- the gas-phase reaction Si3H8 + H2O → SiH2(SiH3)(OH) + SiH4: PBE0-D3(BJ) (remark: not checked against measurements; the barrier from the reactants' complex may be much higher) HTS − ΣH(separated reactants) at 298 K, one step 151.2 kJ/mol, entropy change from separated reactants to the transition state of one step (298 K, 1 bar) -144 J/(mol K)
- gas-phase abstraction Cu(iPr-amd) + H → Cu(CH3CH(CH3)NC(CH3)NC(CH3)CH3) + H2, iPr-amd: N,N'-diisopropylacetamidinate: ωB97M-V//ωB97X-D3(BJ) (remark: this method missed its lab check on activation energies) ΔH‡ (298 K, doublet path, vs. separated reactants) -73.1 kJ/mol
- gas-phase reaction SiCl3(CH2CH2CH3) + HOSiH2OSiH2OH → SiCl2(CH2CH2CH3)(OSiH2OSiH2OH) + HCl, path: proton relay through the neighboring OH; second reactant: a molecular model of a pair of neighbouring silanols; surface modeled: silica: ωB97M-V//ωB97X-D3(BJ) (remark: not checked against measurements; the direct proton transfer may be lower; part of the path wasn't followed, so the barrier may be higher) 298 K activation enthalpy for the singlet channel measured from the separated-reactant asymptote 57.1 kJ/mol
- gas-phase ligand-exchange reaction MoOF4 + SiH2Cl2 → MoH(O)F3 + SiHCl2F: CCSD(T)//ωB97X-D3(BJ) (remark: not checked against measurements; its basis overbinds saddles with such heavy atoms, so the barrier is probably too low) 298 K activation enthalpy for the singlet channel measured from the separated-reactant asymptote 65.9 kJ/mol
- protolytic elimination of HCl from SiCl4 + HI to form SiCl3I in the gas phase: r2SCAN-D4//ωB97X-D3(BJ) (remark: the same calculation in ωB97M-V missed its lab check on activation energies) 298 K activation enthalpy for the singlet channel measured from the separated-reactant asymptote 161.4 kJ/mol
- gas-phase reaction TiCp2Cl2 + NH3 → TiCpCl2(NH2) + CpH: ωB97M(2)//PBE0-D3(BJ) (remark: not checked against measurements; the barrier from the reactants' complex may be much higher) HTS − ΣH(separated reactants) at 298 K, one step 147.7 kJ/mol
- gas-phase reaction SiH3CH2CHCH2 → CH3CHCH2 + SiH2: RPBE//PBE0-D3(BJ) (remark: the same calculation in ωB97M-V missed its lab check on main-group barriers) enthalpy of activation at 298 K for a single step 244.2 kJ/mol
- gas-phase reaction Mo(NMe2)6 → MoH(NMe2)5 + MeN=CH2: r2SCAN-D4//ωB97M-V (remark: not checked against measurements) ΔH‡ (298 K), one step 232.7 kJ/mol